Simulation summary

We ran GGA-PBEsol on L10 PdPt [P4/mmm] (remark: doubtful) and found that its alloy formation energy referenced to the Fm3̄m phases of palladium and platinum is -32.79 meV/atom.
When a substitutional Sb impurity at the S site (site 1 of 3) in trigonal MoTiS₃Te [P3m1] (16.7% Sb substitution) is calculated with PBE+D3(BJ) (remark: doubtful), the average DOS within approximately ±0.4 eV of the Fermi level is 0.660 states/eV per atom and the spin polarization near E_F is 7.52 %.
We ran MACE-MPA-0 (machine-learned potential) on Na2Li2Ta3NbO12 [R3] and found that its cell volume per atom is 12 Å³/atom.
We ran MACE-MPA-0 (machine-learned potential) on Al3In2Ga3N8 [P-4] and found that its bulk modulus is 171 GPa.
When AlB2-type ScB2 [P6/mmm] is calculated with GGA-PBEsol, the average DOS within approximately ±0.4 eV of the Fermi level is 0.287 states/eV per atom.
We ran LDA on β-tin elemental silicon (110) [I4₁/amd] (10.2-Å-thick slab) and found that its electron work function is 5.0 eV. When Si (Fd-3m) is measured, the work function is 4.7 eV (single crystal, (110) face, clean reconstructed surface).
When a neutral Sn-on-Si antisite (site 1 of 2) in trigonal SnSi₂Ge₃ [P3m1] (relative to the pure elements, supercell of 24 atoms) is calculated with r²SCAN, the defect formation energy is 0.1 eV.
When a substitutional Zn impurity at the Al site in rhombohedral AlBNSb [R3m] (1/7 substitution) is calculated with GGA-PBEsol, the average DOS within approximately ±0.4 eV of the Fermi level is 0.130 states/eV per atom.
When orthorhombic TiSnS₄ [Imma] is calculated with GGA-PBEsol, the cell parameter a is 6.844 Å, the unit cell dimension b is 7.323 Å and the unit-cell parameter c is 10.16 Å.
We ran GGA-PBE on a (010)-oriented slab of TaWMo (~14 Å thick, indexed on the ordered crystal's axes, outermost Mo replaced by Ru) and found that its electron work function is 4.4 eV.
When a substitutional Ag impurity at the Cd site in rhombohedral CdInAlO₄ [R3m] (1/4 substitution) is calculated with PBE0, the calculated largest energy gap near the Fermi level is 1.178 eV, the calculated gap between the highest occupied and lowest unoccupied levels is 0.000 eV, the net spin magnetic moment per cell is 1 Bohr magnetons and the largest single-site spin moment (m_max) is 0.283 Bohr magnetons.
When a neutral Ta monovacancy (site 2 of 2) in monoclinic TiTaNbO₆ [C2/m] (simulation box of 36 atoms) is calculated with GGA-PBEsol, the mean radial shift ⟨Δr⟩ of the defect's first neighbours (negative if inward) is 0.201 Å and the maximum host-atom displacement is 0.321 Å.